{"compound": "Al(OH)2(H2O)–SbH2 + H2O (aqueous Al–Sb cleavage, AlSb cluster model)", "system": "hydrolysis pathway, in pure water, 3 extra water molecules treated explicitly", "method": "ωB97M-V/C-PCM//B3LYP-D4", "remark": "this method missed its lab check; includes the metal's uptake of water; the metal may hold too few waters", "free energy of intermediate INT relative to the separated reactants, cleaved bond and no new ligand other than water on the metal, 25 °C [kJ/mol]": -7.4, "Gibbs free energy of the second transition state (H transfer) relative to the separated reactants at 25 °C [kJ/mol]": 1.4}
{"compound": "alpha-cristobalite SiO2 (101) surface, single silanol coverage 4.9 /nm²", "system": "reaction O-Y(C5H5)2* + O3 → O-Y(C5H5)(C5H5O3)* (oxidant's insertion; following O-H* + YCp3 → O-Y(C5H5)2* + CpH; the grafted Y is bonded to one O and one OH of the surface), 1.63 nm² surface cell", "method": "transition-state theory on HSE06-D3(BJ)//r²SCAN+rVV10", "remark": "not checked against measurements; its electronic state is in doubt; one determinant describes ozone poorly", "log₁₀ of the first-order rate constant for reaction from the adsorbed state, in s⁻¹, at 100 °C": 9.1, "log₁₀ of the first-order rate constant for reaction from the adsorbed state, in s⁻¹, at 200 °C": 9.6, "log₁₀ of the first-order rate constant for reaction from the adsorbed state, in s⁻¹, at 300 °C": 10.0, "log₁₀ of the first-order rate constant for reaction from the adsorbed state, in s⁻¹, at 400 °C": 10.3}
{"compound": "WC", "space_group": "P-6m2", "system": "Sc migration by the vacancy mechanism, on W's site, paired with a vacancy of W", "method": "RPBE on r²SCAN geometries", "remark": "the same calculation in r2SCAN missed its lab check; may not be converged with the cell's size", "extrinsic diffusion activation energy (fixed vacancy concentration) [eV]": 3.05}
{"compound": "Hf(OH)F2–OHf(OH)3 + H2O (aqueous Hf–O cleavage, HfO2 cluster model)", "system": "hydrolysis pathway, in pure water, 3 extra water molecules treated explicitly", "method": "r²SCAN-D4/SMD//B3LYP-D4", "remark": "this method missed its lab check; includes the metal's uptake of water; the metal may hold too few waters; forms with a further bridge, which can be much lower, were left out", "G(reactant complex) − G(separated reactants) at 25 °C [kJ/mol]": -123.1, "Gibbs free energy of activation for Hf–O bond cleavage at 25 °C relative to the separated reactants [kJ/mol]": -67.5, "ΔG_PC relative to isolated reactants (T = 25 °C) [kJ/mol]": -85.5}
{"compound": "β-Si3N4(0001) with a mixed termination of 6.0 NH2 nm⁻² and 6.0 NH nm⁻²", "system": "etch step (*N)2(*NH)ZrF + HF(g) + H2O(g) → (*N)2ZrF2···*NH2 + H2O(g) (HF adding across the Zr-N back bond (to *NH), with H2O as the proton's relay; Zr in place of the reacting Si atom; the site also has a dative bond to *NH), 1.50 nm² surface cell", "method": "RPBE//r²SCAN+rVV10", "remark": "r2SCAN+rVV10 missed its lab check on barriers", "ΔE‡_rev (from an intermediate) [eV]": 1.05}
{"compound": "O vacancy in the interface region of GeO2 on Ge(001), model 2", "system": "1.5 Å into the Ge from interface 1, total charge 0, reaction: Ge-Ge + H2 → Ge-H + H-Ge", "method": "r2SCAN", "remark": "one path at one site in one model; the products have a lower arrangement; not checked against measurements", "final-state energy relative to the isolated neutral site and gas-phase H2 [eV]": 1.21}
{"compound": "the reaction NH3* + I* → NH2* + HI* on Mo(110) precovered with 6.2 I per nm²", "system": "1.12 nm² cell", "method": "optB88-vdW//rev-vdW-DF2", "remark": "the same calculation in rev-vdW-DF2 missed its lab check on clean surfaces' barriers; the barrier may be too high, as the path starts above the reactants' lowest state", "energy barrier measured from the isolated adsorbed reactants [eV]": 1.88, "reverse activation energy relative to the separately adsorbed products [eV]": 0.30}
{"compound": "monoclinic zirconia", "space_group": "P21/c", "system": "complex of interstitial H and an Al substitutional on Zr (H_i–Al_Zr), charge -1, spin 1/2, about C1 symmetry, nucleus: Zr with 7 O at 2.08 to 2.41 Å, with the most spin", "method": "PBEsol on HSE06 geometries", "remark": "hardly checked against measurements for such a metal; this charge is never the stable one; much of the isotropic part may be the PAW potential's error; the isotropic part is numerically unsure by about 3 MHz; the orbital term is left out, and may be large; the isotropic part lacks core polarization", "isotropic ⁹¹Zr HFCC [MHz]": 36.5}
{"compound": "o-hafnium oxide", "space_group": "Pca21", "system": "W substitutional on Hf (W_Hf), overall spin moment 1 μB when the defect charge is -5, 0 μB when it is -6", "method": "r2SCAN", "remark": "one charge is never the lowest (negative U); the same atoms are lower as another defect; an unsure charge correction; one charge would lose its carrier to a band; such values missed their lab check", "E_rel (q = -5, from the q = -6 geometry) [eV]": 1.10, "Huang–Rhys factor in charge state -5, starting from the geometry of charge state -6": 53, "effective phonon frequency ħΩ for charge state -5 in the -5/-6 configuration coordinate diagram [meV]": 16, "E_rel (q = -6, from the q = -5 geometry) [eV]": 0.94, "Huang–Rhys factor in charge state -6, starting from the geometry of charge state -5": 31, "effective phonon frequency ħΩ for charge state -6 in the -5/-6 configuration coordinate diagram [meV]": 23}
{"compound": "surface reaction SiH2(CH3)2_ads → SiH2CH3_ads + CH3_ads over W(110)", "method": "RPBE//rev-vdW-DF2", "remark": "it probably has a faster way to split", "transition-state energy relative to the adsorbed reactant [eV]": 0.46, "transition-state level on the energy profile, with the gas-phase reactant as zero [eV]": -0.93}
{"compound": "amorphous HfOF2", "system": "reaction Hf(acac)2* + 2 F* → Hf vacancy + HfF2(acac)2(g) at a top Hf atom (originally bonded to 6 F), 1.39 nm² cell", "method": "r²SCAN+rVV10", "remark": "not checked against measurements; a state may be metastable; one site of one small amorphous model", "E_des of the etch product [eV]": 3.35}
{"compound": "gas-phase dissociative ionization of the NbCl5–tetrahydrofuran complex to the THF radical cation, neutral NbCl5 and 2 electrons", "system": "thf: tetrahydrofuran", "method": "r²SCAN-D4//ωB97X-D3(BJ)", "remark": "not checked against measurements", "thermodynamic threshold energy at 0 K [eV]": 9.85}
{"compound": "Ni(iPr-amd)2 adsorbed on Al/Ni-terminated NiAl(110) precovered with 12.2 Al per nm²", "system": "1.64 nm² cell, iPr-amd: N,N'-diisopropylacetamidinate", "method": "RPBE//rev-vdW-DF2", "remark": "the same calculation in rev-vdW-DF2 missed its lab check on clean surfaces; the surface itself rearranges; it binds differently on the clean surface", "coverage-induced change in adsorption energy from the clean surface (positive if weaker) [eV]": -1.64}
{"compound": "a-InGaZnO (In:Ga:Zn = 1:1:2)", "system": "nearest metal to an H on metal at interstitial H (charge -1)", "method": "HSE06 on r²SCAN geometries", "remark": "such values missed their lab check; a learned potential made the glass; some sites include a lasting rearrangement of the glass; most sites probably have a lower form", "gallium-71 quadrupolar coupling magnitude C_Q averaged across 9 sites where the atom is gallium [MHz]": 18.0, "smallest magnitude of the ⁷¹Ga quadrupole coupling constant C_Q over 9 sites where the metal is Ga [MHz]": 15.7, "largest absolute ⁷¹Ga NQCC (C_Q) across 9 sites where that atom is Ga [MHz]": 22.7, "SD (1σ) of absolute ⁷¹Ga C_Q values (9 Ga sites) [MHz]": 2.2, "mean magnitude of the ⁷¹Ga quadrupole coupling constant C_Q over the 4 sites bonded to 3 O and 1 H [MHz]": 17.6, "mean magnitude of the ⁷¹Ga quadrupole coupling constant C_Q over the 4 sites bonded to 4 O and 1 H [MHz]": 17.2}
{"compound": "interstitial Re in amorphous Ni50Zr50", "system": "relaxed from the largest voids, site-averaged", "method": "RPBE on r²SCAN geometries", "remark": "not checked against measurements; a learned potential made the glass; some hops end in hardly any well; other atoms move most in some hops", "solution energy at the transition state of the lowest-barrier hop (bulk Re reference) [eV]": 1.40}
{"compound": "H/Ge(100)-(2×1) (two H per dimer, one on each atom)", "system": "recoil ejection of GeH from the surface, COM kick to GeH along the outward normal, E_recoil = 8.04 eV, 3 Ge-Ge bonds to slab, group's Ge at depth 1.45 Å from topmost atom, A_cell = 1.28 nm², T = 0 K, one run", "method": "r²SCAN molecular dynamics", "largest displacement of any substrate atom when the GeH fragment breaks free of the surface [Å]": 1.60}
{"compound": "single Ni adatom on a free-standing 2H WSe2 monolayer with 2% in-plane biaxial compression", "method": "rev-vdW-DF2", "remark": "such values missed their lab check", "trap level E_t − E_v (1+/0) [eV]": -0.28, "trap depth E_c − E_t (1+/0) [eV]": 1.83, "ε(+1/0) − E_vac [eV]": -5.52}
{"compound": "Si3H8 adsorbed on Si-terminated PtSi(011) (axes b < a < c) precovered with 3.8 CH3 per nm²", "system": "surface cell area 1.58 nm²", "method": "rev-vdW-DF2", "remark": "this method missed its lab check on clean surfaces", "E_ad (negative = bound) [eV]": -0.53, "coverage-induced change in adsorption energy from the clean surface (positive if weaker) [eV]": -0.05}
{"compound": "amorphous SiC:H with a hydrogen content of 42 at.% (simulation cell Si40C44H60)", "system": "reaction Si-H + CH3OH → Si-OCH3 + H2 of one molecule with one Si-H bond, for the bond with the lowest-energy transition state found", "method": "r²SCAN on r²SCAN+rVV10 geometries", "remark": "barely checked against measurements; the glass is a bond-switching model; probably about 0.2 eV too low, to judge by coupled cluster on molecules", "ΔE‡ relative to the molecule's lowest minimum beside the bond [eV]": 1.53}
{"compound": "amorphous Al2O3 film on amorphous In3GaZn2O8", "system": "Al atom (bonded to 4 O at 1.72 to 1.87 Å; 2.0 Å from the defect's centre; 0.8 Å into the amorphous Al2O3 from the interface) at an O vacancy (charge +2; 0.6 Å into the amorphous In3GaZn2O8 from the interface) in a stack", "method": "HSE06 ΔSCF", "remark": "atoms' shifts narrowly missed their lab check; one small model of the interface; includes a wider rearrangement of the stack; atoms move off their sites; the frozen core made Al's shifts 12% off in test molecules", "XPS binding-energy shift of Al 2p from the same atom's defect-free value [eV]": 1.43}
{"compound": "P-4m2 phase of GaAlAs2 with tellurium substituted for 3.12% of its arsenic atoms (6.8×10²⁰ dopants per cm³)", "system": "ordered alloy, periodic dopants in charge state q = 0, undoped lattice parameters from r2SCAN, w/o SOC", "method": "TASK on r²SCAN geometries", "remark": "the same calculation in HSE06 missed its lab check", "calculated change in the gap between the host-like VBM and CBM on doping [eV]": -0.006}
{"compound": "Al(CH3)3* → Al(CH3)2* + CH3* on the Al/Cu-terminated η2-CuAl(001) surface, indexed with b < c < a", "method": "optB88-vdW//rev-vdW-DF2", "remark": "this method puts whole depositions too far uphill", "reaction energy for separately adsorbed reactants and products [eV]": -0.32}
{"compound": "thermal ALD of CoSi2 on Si-terminated CoSi2(111) using Co(acac)3 followed by SiHCl3 and then H2", "system": "doses: 10 Pa for 2 s then 100 Pa for 10 s then 100 Pa for 10 s, with 5 s purges, acac: acetylacetonate", "method": "a mean-field microkinetic model on rev-vdW-DF2 (worse than guessing on published processes)", "remark": "this model missed its lab check; growth from the precursor alone may be false; the model has no sink for the precursor's carbon, so any that stays limits growth; some by-products' volatility is assumed; no growth of CoSi2, with solid SiO2 favoured; that may be false, as this functional puts deposition too far uphill", "net growth per cycle (GPC) of Co at 100 °C [atoms/nm²]": 0.00, "net growth per cycle (GPC) of Si at 100 °C [atoms/nm²]": 0.00}
{"compound": "wurtzite aluminum nitride", "system": "K substitutional on Al (K_Al), charge +1, spin 3/2, about C3v symmetry, nucleus: Al with 4 N at 1.86 to 1.91 Å, 1.91 Å from the atom with the most spin, mean of 3 alike", "method": "DD-PBE0 on HSE06 geometries", "remark": "a state with opposed spins is lower; the ground state is unsure", "e²qQ/h of ²⁷Al [MHz]": 6.92, "site spin magnetisation (Voronoi-cell integration) [electrons]": 0.001}